Computed values

PtNiGe2 [P21/m], (010) surface, 3.6 Å film by DFT (PBE) → D(E) averaged from about 0.2 eV below to about 0.2 eV above E_F 0.496 states/eV per atom
HfTiGeSi3, (100)-oriented film, ca. 9 Å thick, in the ordered crystal's own setting, outermost Ge sites occupied by Pt by DFT (PBE) → D(E) averaged from about 0.2 eV below to about 0.2 eV above E_F 0.557 states/eV per atom
(010) TiMoPt2Ni2 surface [Cm], film 6.8 angstroms in thickness by DFT (PBEsol) → D(E) averaged from about 0.2 eV below to about 0.2 eV above E_F 1.080 states/eV per atom
Li5In4, (0001) film, about 9 Å thick ({111} on the underlying cubic axes), with Cd for the outermost Li by DFT (PBEsol) (remark: doubtful) → D(E) averaged from about 0.2 eV below to about 0.2 eV above E_F 0.231 states/eV per atom
(100) D022 VPd3 surface [I4/mmm], film 3.8 angstroms in thickness by PBE+rVV10L → D(E) averaged from about 0.2 eV below to about 0.2 eV above E_F 1.178 states/eV per atom, spin polarisation near the Fermi level 27.37 %, maximum local spin moment 1.236 Bohr magnetons
HfZr2N3 [P-3m1] by vdW-DF2 → D(E) averaged from about 0.2 eV below to about 0.2 eV above E_F 0.318 states/eV per atom
(110) FeCo2Ni2 surface [I4/mmm], film 5.3 angstroms in thickness by DFT (PBE) → D(E) averaged from about 0.2 eV below to about 0.2 eV above E_F 1.412 states/eV per atom, spin polarisation near the Fermi level -76.68 %, maximum local spin moment 2.912 Bohr magnetons
(100) Ti2SiGe surface [C2/m], film 8.7 angstroms in thickness by DFT (PBEsol) → D(E) averaged from about 0.2 eV below to about 0.2 eV above E_F 0.758 states/eV per atom
PdNi5, (100)-oriented film, ~8 Å slab cut parallel to {110} of the cubic parent structure, with Co occupying the outermost Ni sites by DFT (r2SCAN) → D(E) averaged from about 0.2 eV below to about 0.2 eV above E_F 1.036 states/eV per atom, spin polarisation near the Fermi level -66.91 %, maximum local spin moment 2.118 Bohr magnetons
Pt3Se4Te2 [P3m1], nanosheet, 1L by DFT (LDA) (remark: doubtful) → D(E) averaged from about 0.2 eV below to about 0.2 eV above E_F 0.252 states/eV per atom
(110) SrMgScCd surface [P4mm], film 10.4 angstroms in thickness by DFT (LDA) → D(E) averaged from about 0.2 eV below to about 0.2 eV above E_F 0.940 states/eV per atom
NbS2 (niobium(IV) sulfide) [P63/mmc], nanosheet, thickness of 3 layers by PBE+D3(BJ) → D(E) averaged from about 0.2 eV below to about 0.2 eV above E_F 0.832 states/eV per atom
MoPt2-type VPt2 [Immm], (010) surface, 3.8 Å film by DFT (r2SCAN) → D(E) averaged from about 0.2 eV below to about 0.2 eV above E_F 1.678 states/eV per atom
(100) Ni2Cu5 surface [C2/m], film 7.9 angstroms in thickness by DFT (PBE) (remark: doubtful) → D(E) averaged from about 0.2 eV below to about 0.2 eV above E_F 0.715 states/eV per atom
IrSi (iridium monosilicide), (100)-oriented film, ≈8 Å thick, Si → Al substitution at the outermost Si sites by DFT (PBE) → D(E) averaged from about 0.2 eV below to about 0.2 eV above E_F 0.601 states/eV per atom
(010) FePdNi surface [Imm2], film 7.0 angstroms in thickness by DFT (PBEsol) → D(E) averaged from about 0.2 eV below to about 0.2 eV above E_F 1.161 states/eV per atom, spin polarisation near the Fermi level -72.03 %, maximum local spin moment 3.039 Bohr magnetons
(10-10) AuAgSn2 surface [P-3m1], film 14.9 angstroms in thickness by DFT (LDA) → D(E) averaged from about 0.2 eV below to about 0.2 eV above E_F 0.415 states/eV per atom
CuScAsCl [R3m], nanosheet, 1L by DFT (LDA) → D(E) averaged from about 0.2 eV below to about 0.2 eV above E_F 0.944 states/eV per atom
(110) TiVGe4 surface [F222], film 6.5 angstroms in thickness by DFT (PBE) → D(E) averaged from about 0.2 eV below to about 0.2 eV above E_F 0.653 states/eV per atom
ZrSn2 [Fddd] by DFT (PBE) → D(E) averaged from about 0.2 eV below to about 0.2 eV above E_F 0.374 states/eV per atom
FeB-type titanium monoboride by DFT (LDA) → D(E) averaged from about 0.2 eV below to about 0.2 eV above E_F 0.509 states/eV per atom
(001) rock-salt cadmium monoxide surface, film 14.1 angstroms in thickness by DFT (LDA) → D(E) averaged from about 0.2 eV below to about 0.2 eV above E_F 0.204 states/eV per atom
wilkmanite (trinickel tetraselenide) by PW91 → D(E) averaged from about 0.2 eV below to about 0.2 eV above E_F 0.607 states/eV per atom
L12 ScAl3 [Pm-3m], (111) surface, 9.4 Å film by WC (remark: doubtful) → D(E) averaged from about 0.2 eV below to about 0.2 eV above E_F 0.488 states/eV per atom
(010) orthorhombic platinum monosilicide surface [Pnma], film 7.3 angstroms in thickness by DFT (PBE) → D(E) averaged from about 0.2 eV below to about 0.2 eV above E_F 0.399 states/eV per atom
Co [Fm-3m], (110) surface, 6.1 Å film by DFT (LDA) → D(E) averaged from about 0.2 eV below to about 0.2 eV above E_F 1.218 states/eV per atom, spin polarisation near the Fermi level -74.00 %, maximum local spin moment 1.802 Bohr magnetons
(11-20) AuCuSn2 surface [P-3m1], film 6.3 angstroms in thickness by DFT (PBEsol) → D(E) averaged from about 0.2 eV below to about 0.2 eV above E_F 0.561 states/eV per atom
MoCoSi [F-43m], (110) surface, 5.9 Å film by DFT (PBE) → D(E) averaged from about 0.2 eV below to about 0.2 eV above E_F 0.616 states/eV per atom, maximum local spin moment 0.001 Bohr magnetons
CoB (cobalt monoboride) [Pnma], (001)-oriented surface, film 7.8 angstroms in thickness by vdW-DF-cx → D(E) averaged from about 0.2 eV below to about 0.2 eV above E_F 0.719 states/eV per atom
InAlSe2Te [Cm], sheet, 1 layer by PBE+D3(BJ) → D(E) averaged from about 0.2 eV below to about 0.2 eV above E_F 0.118 states/eV per atom
Ta2NbSi6, (001) film, about 13 Å thick ({0001} on the underlying hexagonal axes), with W for the outermost Ta by WC → D(E) averaged from about 0.2 eV below to about 0.2 eV above E_F 0.465 states/eV per atom
(100) C16 Al2Cu surface, film 15.2 angstroms in thickness by DFT (r2SCAN) → D(E) averaged from about 0.2 eV below to about 0.2 eV above E_F 0.346 states/eV per atom